Sc2Se3 (R-3) by r2SCAN → ΔE_f -1.95 eV per atom
KCdCl3 (Pnma), holes by r2SCAN + spin-orbit coupling → thermoelectric power at room temperature and a carrier density of 1e+18 cm⁻³ 730 μV K⁻¹, thermoelectric power at room temperature and a carrier density of 1e+19 cm⁻³ 532 μV K⁻¹, thermoelectric power at room temperature and a carrier density of 1e+20 cm⁻³ 335 μV K⁻¹, thermoelectric power at room temperature and a carrier density of 1e+21 cm⁻³ 146 μV K⁻¹
CoAs2O4 (P42/m) by r2SCAN+U → square root of the per-axis mean-square displacement (MSD) of Co at 0 K 0.042 Å, square root of the per-axis mean-square displacement (MSD) of As at 0 K 0.040 Å, square root of the per-axis mean-square displacement (MSD) of O at 0 K 0.060 Å
Ge5S4Se (C2/m, #12), electron transport by r2SCAN + spin-orbit coupling (remark: The undoped crystal's own electrons and holes change the coefficient by 10 μV/K or more up to 10¹⁹ per cm³ at 300 K, up to 10¹⁹ at 600 K and up to 10²⁰ at 900 K, and the second set's often at heavier doping and lower temperature too. Those values, of which some even have their sign reversed, hang on the gap, and on giving electrons and holes the same relaxation time. r2SCAN usually makes a gap too narrow. HSE06 gives these bands a gap of 0.14 eV) → max. power factor/τ (T = 300 K) 14 ×10¹⁰ W/(m K² s), max. power factor/τ (T = 600 K) 57 ×10¹⁰ W/(m K² s), max. power factor/τ (T = 900 K) 120 ×10¹⁰ W/(m K² s)
Ba3Ga2N4 (Pnna, #52), electron transport by r2SCAN + spin-orbit coupling → thermoelectric power at 900 K and a carrier density of 1e+18 cm⁻³ -536 μV K⁻¹, thermoelectric power at 900 K and a carrier density of 1e+19 cm⁻³ -339 μV K⁻¹, thermoelectric power at 900 K and a carrier density of 1e+20 cm⁻³ -159 μV K⁻¹, thermoelectric power at 900 K and a carrier density of 1e+21 cm⁻³ -35 μV K⁻¹
Ba2FeO5Y (P21/c, #14) by r2SCAN+U → atomic volume 16.7 Å^3/atom
antimony selenoiodide (SbSeI) (Pnma, #62), electron transport by HSE06 + spin-orbit coupling → thermoelectric power at 600 K and a carrier density of 1e+18 cm⁻³ -583 μV K⁻¹, thermoelectric power at 600 K and a carrier density of 1e+19 cm⁻³ -385 μV K⁻¹, thermoelectric power at 600 K and a carrier density of 1e+20 cm⁻³ -194 μV K⁻¹, thermoelectric power at 600 K and a carrier density of 1e+21 cm⁻³ -42 μV K⁻¹
WC-type niobium nitride by r2SCAN → percentage change in lattice constant a for a volume change of 1% 0.36, Δc/c_0 in percent at a ΔV/V_0 of 1% 0.29
BeS2Zn (Pmn21, #31), at 600 K by r2SCAN → lattice thermal conductivity κ_L in the a direction 10 W/(m K), lattice thermal conductivity along [010] 7.6 W/(m K), lattice thermal conductivity along the c axis 7.9 W/(m K)
Fe4La3O12Y (Pm, #6) by r2SCAN+U and HSE06 → highest electromechanical coupling k² in the thickness-shear mode 0.5 %, maximum e_31,f 0.40 C/m², maximum piezoelectric energy-harvesting figure of merit (FOM) 0.6 GPa
Cu6GeNbS8 (P63mc, #186) by r2SCAN → square root of the per-axis mean-square displacement (MSD) of Cu at 0 K 0.051 Å, square root of the per-axis mean-square displacement (MSD) of Ge at 0 K 0.041 Å, square root of the per-axis mean-square displacement (MSD) of Nb at 0 K 0.036 Å, square root of the per-axis mean-square displacement (MSD) of S at 0 K 0.050 Å
Mg3N2 (R-3c), at 300 K by r2SCAN → phonon frequency below which 50% of the heat is carried 124 cm-1, phonon frequency below which 90% of the heat is carried 333 cm-1
BaSb2Zn2 (Pnma, #62), p-type carriers by r2SCAN + spin-orbit coupling (remark: The undoped crystal's own electrons and holes change the coefficient by 10 μV/K or more up to 10¹⁹ per cm³ at 300 K, up to 10²⁰ at 600 K and up to 10²⁰ at 900 K, and the second set's often at heavier doping and lower temperature too. Those values, of which some even have their sign reversed, hang on the overlap, and on giving electrons and holes the same relaxation time. r2SCAN can close a real gap. HSE06 gives these bands a gap of 0.05 eV) → thermoelectric power at room temperature and a carrier density of 1e+18 cm⁻³ -42 μV K⁻¹, thermoelectric power at room temperature and a carrier density of 1e+19 cm⁻³ -5 μV K⁻¹, thermoelectric power at room temperature and a carrier density of 1e+20 cm⁻³ 71 μV K⁻¹, thermoelectric power at room temperature and a carrier density of 1e+21 cm⁻³ 22 μV K⁻¹
T-phase Al18Mg3Mn2 by r2SCAN → magnesium phonon band centre 183 cm-1, manganese phonon band centre 205 cm-1, aluminum phonon band centre 244 cm-1
Si2Te (Cmcm) by r2SCAN + spin-orbit coupling (remark: The undoped crystal's own electrons and holes change the coefficient by 10 μV/K or more up to 10²⁰ per cm³ at 300 K, up to 10²⁰ at 600 K and up to 10²⁰ at 900 K, and the second set's often at heavier doping and lower temperature too. Those values, of which some even have their sign reversed, hang on the overlap, and on giving electrons and holes the same relaxation time. r2SCAN can close a real gap. HSE06 gives these bands a gap of 0.05 eV) → S_undoped(300 K) with DOS scattering 0 μV K⁻¹, S_undoped(600 K) with DOS scattering 16 μV K⁻¹, S_undoped(900 K) with DOS scattering 20 μV K⁻¹
CrGaSe3 (Pnma, #62) by r2SCAN → frequency of the highest phonon mode 297 cm-1, highest zone-centre LO frequency 296 cm-1, average phonon frequency ⟨ω⟩ 173 cm-1, first-moment Debye temperature 331 K, widest phononic band gap 25 cm-1, zero-point energy 32.1 meV per atom